First-principles data

Q: What does r2SCAN on HSE06 geometries give for Nb on Al's site in alpha-Al2O3 (R-3c) (charge 0, spin 1, about C3 symmetry, nucleus: Al with 6 O at 1.84 to 1.97 Å, 2.86 Å from the atom with the most spin, mean of 3 alike)?
A: The quadrupole coupling eQVzz/h of ²⁷Al is -2.05 MHz and the net spin on the atom (in its Voronoi cell) is 0.004 electrons.

Task: estimate the PBEsol ΔSCF on r2SCAN+rVV10 geometries result for a surface O atom (bonded to Si, and to Sn of the adsorbate; 0.3 Å below the adsorbate-free surface's top heavy atom) beside the adsorbed product of the step O-SnMe(NMe2)2* + O3 → O-Sn(NMe2)2(OOOMe)* (earlier: SnMe(NMe2)3 binds at O-H and loses NMe2 as HNMe2) on OH-terminated α-cristobalite SiO2(101) bearing 4.9 single Si–OH groups per square nanometer (coverage 0.61 per nm²) (remark: its lab check passed, but had no case like this; the product may have lower forms).
Answer: core-level O 1s binding energy (from the vacuum level of the adsorbate-free surface, calibrated to one measured line) 537.11 eV and core-level O 1s binding-energy shift (relative to the substrate's own line) -0.83 eV

Task: estimate the LAK on r2SCAN geometries result for a Zn atom (bonded to 4 O; to 5 O without the defect; 3.80 Å from the defect) at an O vacancy holding one H (charge -1; as H on metal; the missing O was bonded to 1 In, 2 Ga and 1 Zn; nearest metals Ga at 1.8 Å, Ga at 2.2 Å, In at 2.5 Å, Ga at 3.0 Å and Zn at 3.2 Å) in amorphous In-Ga-Zn oxide (In:Ga:Zn = 3:2:1) (remark: such values missed their lab check; a learned potential made the glass; it may ionize in a larger cell; metals trap two of the electrons, and in HSE06 such forms are almost never as stable as charge +1; includes a lasting rearrangement of the glass; the sign means little, as η is near 1).
Answer: quadrupole coupling C_Q of ⁶⁷Zn 22.3 MHz

Task: estimate the r2SCAN result for an O atom (bonded to 2 In and 1 Zn; 2.97 Å from the defect) at an O vacancy (charge 0; the missing O was bonded to 2 Ga and 1 Zn; nearest metals Ga at 0.9 Å, Ga at 2.0 Å, Zn at 2.2 Å, Zn at 2.9 Å and Ga at 3.2 Å) in amorphous phase of In-Ga-Zn-O with 2:3:1 cation stoichiometry (remark: not checked against measurements; a learned potential made the glass; includes a lasting rearrangement of the glass; with the core hole its sign may differ).
Answer: initial-state O 1s binding-energy shift (relative to its element's mean in the defect-free film) -0.39 eV and initial-state O 1s binding-energy shift (relative to the same atom without the defect) 0.17 eV

Task: estimate the ωB97X-D3(BJ) result for the reactant complex of the gas-phase abstraction Rh(C2H4)2(acac) + Cl → Rh(CH3C(O)CHC(CH2)O)(C2H4)2 + HCl (doublet; acac: acetylacetonate).
Answer: C-H distance (bond that the reaction breaks) 1.10 Å, C-H Mayer bond order (bond that the reaction breaks) 0.95, Cl-H distance (bond that the reaction forms) 4.32 Å and Cl-H Mayer bond order (bond that the reaction forms) 0.00

Task: estimate the PBEsol + spin-orbit coupling + Landauer transport result for the Σ7 (41-50)[0001] symmetric tilt grain boundary in hcp Hf (remark: the same calculation in r2SCAN missed its lab check; may include another fault beside the boundary; a lower structure may exist; may depend on the cell's size; the boundary is a wide layer).
Answer: specific resistance 3.04 fΩ m², mean electron reflection probability 60.5 % and Landauer conductance per area 0.1986 ×10¹⁵ S/m²

Task: estimate the HSE06 result for interstitial O in amorphous In-Zn oxide (In:Zn = 5:1) (mean over sites, Fermi level at the conduction band minimum, against ½O2) (remark: a learned potential made the glass; not checked against measurements, and a related check on crystals missed).
Answer: formation energy (charge -2) -0.24 eV

Task: estimate the HSE06 result for N on O's site in MgO (Fm-3m) (net spin 0 μB at charge +3 and 1 μB at charge +2) (remark: it has rearranged away from the named sites; a lower electronic state was found; one charge is never the lowest (negative U); one vibration describes it poorly; such values missed their lab check).
Answer: Huang Rhys factor (charge +3, from the geometry of charge +2) 28, effective phonon energy (charge +3, along the +3/+2 configuration coordinate) 72 meV, Huang Rhys factor (charge +2, from the geometry of charge +3) 100 and effective phonon energy (charge +2, along the +3/+2 configuration coordinate) 41 meV

Task: estimate the DD-r2SCAN result for a vacancy of W in 2H-WS2 (P63/mmc) (net spin 0 μB at charge 0 and 1 μB at charge -1) (remark: the carrier changes its orbital on the way; such barriers missed their lab check, and real ones can be far lower).
Answer: Marcus capture barrier (hole capture at charge -1) 0.12 eV

Q: What does ωB97X-D3(BJ) give for the vapor-phase conversion of InF3 and Ga(CH3)3 into In(CH3)F2 and Ga(CH3)2F by exchange of ligands?
A: The In-F distance (reacting bond in the first reactant) is 1.92 Å, the In-F Mayer bond order (reacting bond in the first reactant) is 0.91, the Hirshfeld charge on the In in the first reactant is 0.99 e, the Ga-C distance (reacting bond in the second reactant) is 1.97 Å, the Ga-C Mayer bond order (reacting bond in the second reactant) is 1.03 and the Hirshfeld charge on the Ga in the second reactant is 0.52 e.

Q: What does HSE06 on r2SCAN+rVV10 geometries give for a 6-layer stack of BN in Ab Bc Ca Ab Ca Ab stacking (sites lettered from the bottom, anions in capitals) (remark: not checked against measurements)?
A: The mean electrostatic potential at layer 2's atoms minus layer 1's (from the bottom) is 134.7 mV, the mean electrostatic potential at layer 3's atoms minus layer 2's (from the bottom) is 119.5 mV, the mean electrostatic potential at layer 4's atoms minus layer 3's (from the bottom) is 114.2 mV, the mean electrostatic potential at layer 5's atoms minus layer 4's (from the bottom) is -112.0 mV and the mean electrostatic potential at layer 6's atoms minus layer 5's (from the bottom) is 86.8 mV.

Q: What does r2SCAN-D4//ωB97X-D3(BJ) give for the gas-phase abstraction Pt(CH3)3Cp + CH3 → Pt(CH2)(CH3)2Cp + CH4 (remark: the same calculation in ωB97M-V missed its lab check on transition metals' reaction enthalpies)?
A: The reaction enthalpy at 298 K is -24.5 kJ/mol.

Q: What does RPBE on r2SCAN geometries give for Ga on Zr's site in Zr (P63/mmc) (remark: not checked against measurements)?
A: The solution energy (against bulk Ga) is -0.80 eV.

Q: What does TASK on r2SCAN geometries give for GaAlAs2 (space group P-4m2) with 12.5% of the Al atoms replaced by Be (1.4×10²¹ cm⁻³) (ordered alloy, periodic array of neutral dopants, at the undoped r2SCAN lattice, no spin-orbit coupling) (remark: not checked against measurements)?
A: The band velocity relative to the undoped band's (corrected for the array's band folding, at the Fermi surface) is 1.01, the spectral weight kept by the unfolded band (at the Fermi surface) is 95 %, the share of the band on Be (at the Fermi surface) is 1.7 % and the share of the band on the replaced atom before doping (at the Fermi surface) is 1.0 %.

Task: estimate the PBEsol on rescaled r2SCAN geometries result for cleavage on the (111) plane of SrTiO3 (Pm-3m) (cubic perovskite structure, a cut that shares one atomic plane's atoms between the two sides, with O outermost on one side and Sr and O on the other) (remark: not checked against measurements; in r2SCAN the structure is unstable, or nearly so, even before it's strained; may depend on the slab's thickness).
Answer: relaxed work of separation (both faces together, in the 1×1 cell) 3.14 J/m²

Task: estimate the rev-vdW-DF2 result for the reaction AlI3* + NiCl2* → AlClI3* + NiCl* on the Al-terminated NiAl(100) surface (remark: this method puts whole depositions too far uphill; an adsorbate has partly split).
Answer: reaction energy (each species adsorbed separately) -0.21 eV